Computed values

Task: estimate the r2SCAN+SOC result for CoB₂ (space group P6₃/mmc).
Answer: DOS within ~0.2 eV of EF 0.397 states/eV per atom

Q: What does HSE12s give for SnLu₄C₂Sb (space group P6̄m2) (in the Sc₄SnC₂Sb lattice)?
A: The DOS within ~0.2 eV of EF is 0.239 states/eV per atom.

Q: What does rMS-RPBEl give for Ti2InC (space group P63/mmc) (+2.4% biaxial strain in the (10-10) plane)?
A: The DOS within ~0.2 eV of EF is 0.309 states/eV per atom.

Task: estimate the hybrid DFT (HSE06) result for Mo2SiGe3 (space group Amm2).
Answer: DOS within ~0.2 eV of EF 0.057 states/eV per atom, Hill shear modulus 172.4 GPa, VRH Young's modulus 400.8 GPa, Poisson's ratio (Voigt–Reuss–Hill average) 0.162, polycrystalline longitudinal elastic wave velocity vl 7.136 km/s and polycrystalline shear wave velocity 4.532 km/s

Q: What does DFT (LDA) give for Sn₂VS₆ (space group R3̄) (in the ZrSn₂S₆ lattice)?
A: The DOS within ~0.2 eV of EF is 0.462 states/eV per atom.

Q: What does r2SCAN+rVV10 give for LaCo2B2 (space group Fddd) (remark: doubtful: the average over energy may be far from the value at the Fermi level itself, and can even change the other way)?
A: The DOS within ~0.2 eV of EF is 0.435 states/eV per atom.

Task: estimate the DFT-PBEsol result for IrRu₃Sc₂ (space group R3̄m).
Answer: DOS within ~0.2 eV of EF 0.881 states/eV per atom, Hill shear modulus 67.88 GPa, VRH Young's modulus 184.3 GPa, C11 314.0 GPa, C12 179.8 GPa and C13 159.8 GPa

Task: estimate the DFT (LDA) result for Sc3MgO (space group Pm-3m).
Answer: DOS within ~0.2 eV of EF 0.615 states/eV per atom

Q: What does DFT-PBEsol give for Ga₂Ni₃Mn (space group P3̄m1) (ε_biax = -1.5% in the (0001) plane)?
A: The DOS within ~0.2 eV of EF is 0.579 states/eV per atom, the spin polarisation in the vicinity of the Fermi level is -24.82 %, the max. atomic spin moment ms is 3.202 μ_B, the elastic strain energy is 6.478 meV/atom and the average in-plane stress (σxx + σyy)/2 (tensile > 0) is -6.029 GPa.

Q: What does r2SCAN+SOC give for RuV₅Si₂ (space group P4̄m2)?
A: The DOS within ~0.2 eV of EF is 0.480 states/eV per atom.

Q: What does HISS+SOC give for BaAgGa6 (space group P4/mmm)?
A: The DOS within ~0.2 eV of EF is 0.237 states/eV per atom.

Task: estimate the v2-sregTM result for GeSi₆C (space group P3m1) (in the SnSi₆C lattice).
Answer: DOS within ~0.2 eV of EF 0.075 states/eV per atom